First-principles data

## U2Hf (space group No. 191)
PET-OMat-S (machine-learned potential) results
average volume per atom: 20.7 Å^3/atom